Calculated properties

According to DFT (LDA), polar o-Hf0.5Zr0.5O2 with 6.25% of the cations replaced by Ce (cell and ions relaxed to zero stress, single Hf15Zr15Ce2O64 SQS cell) (remark: not checked against measurements) has an average high-frequency dielectric constant ε∞ of 5.50.

At the DFT (LDA) level, Sc-substituted m-phase Hf0.5Zr0.5O2 (P21/c) with a Sc cation fraction of 18.8% and a compensating O-vacancy fraction of 4.69% (cell and ions relaxed to zero stress, single Hf13Zr13Sc6O61 SQS cell) (remark: not checked against measurements) shows an average high-frequency dielectric constant ε∞ of 4.99.

According to r2SCAN+rVV10, polar orthorhombic (Pca2_1) Hf0.5Zr0.5O2, Al on 6.25% of cation sites, Ge on 3.12% of cation sites, compensating O vacancies on 1.56% of O sites (cell and ions relaxed to zero stress, single Zr15Hf14Al2GeO63 SQS cell) (remark: not checked against measurements) has an average high-frequency dielectric constant ε∞ of 4.77.

According to DFT (r2SCAN), tetragonal (P42/nmc) HfO2 with Te on 6.25% of the cation sites (stress-free, one quasi-random Hf30Te2O64 cell) (remark: not checked against measurements; the tetragonal cell is distorted, and is tetragonal only on average) has an average high-frequency dielectric constant ε∞ of 4.82.

At the DFT (PBEsol) level, polar orthorhombic (Pca2_1) Hf0.5Zr0.5O2, Al on 3.12% of cation sites, Y on 3.12% of cation sites, compensating O vacancies on 1.56% of O sites (cell and ions relaxed to zero stress, single Hf15Zr15AlYO63 SQS cell) (remark: not checked against measurements) shows an average high-frequency dielectric constant ε∞ of 5.20.

At the DFT (PBEsol) level, ZrO2 in the tetragonal P42/nmc structure with Ba replacing 6.25% of the cations, charge-balanced by vacancies on 3.12% of the O sites (epitaxially strained to the (111) plane of the polar phase at +2% biaxial strain, in its own lowest-energy orientation, single Zr30Ba2O62 SQS) (remark: not checked against measurements; the tetragonal cell is distorted, and is tetragonal only on average) shows an average high-frequency dielectric constant ε∞ of 5.45.

At the DFT (LDA) level, Hf0.5Zr0.5O2:La,Al (P21/c monoclinic), La on 6.25% and Al on 6.25% of cation sites, compensating vacancies on 3.12% of O sites (cell and ions relaxed to zero stress, single Hf14Zr14La2Al2O62 SQS cell) (remark: not checked against measurements) shows an average high-frequency dielectric constant ε∞ of 5.01.

At the DFT (PBEsol) level, tetragonal P42/nmc ZrO2 with Gd and Nb substituting 3.12% and 3.12% of the cations, respectively (cell and ions relaxed to zero stress, single Zr30GdNbO64 SQS cell) (remark: not checked against measurements) shows an average high-frequency dielectric constant ε∞ of 5.59.